Calculated properties

[DFT (r2SCAN)] CdZn3S4 in Pmm2: D_calc = 4.341 g/cm³, average nearest-neighbour interatomic distance = 2.360 Å, length of lattice vector a = 3.877 Å, cell length b = 7.805 Å, unit-cell parameter c = 5.521 Å, mean bond length between the S site and its 4 nearest neighbours = 2.388 Å
[DFT (r2SCAN)] As4 Ga1 In4 Sb1 in I-4m2, +1.5% (001) biaxial strain, out-of-plane dimension fixed: frequency of the lowest Γ-point optical mode (negative values denote imaginary frequencies) = 39.03 1/cm
[DFT-PBEsol] Pd2 Ti3 in I4/mmm: density of states within about 0.2 eV of the Fermi energy = 1.175 states/eV per atom, Voigt–Reuss–Hill shear modulus = 51.97 GPa, Hill-averaged Young's modulus = 139.5 GPa, second-order elastic constant C11 = 182.3 GPa, second-order elastic constant C12 = 134.4 GPa, second-order elastic constant C13 = 127.2 GPa
[DFT (r2SCAN)] ordered In0.5Al0.5Sb in R3m, +0.75% (0001) biaxial strain: average volume per atom = 33 Å3/atom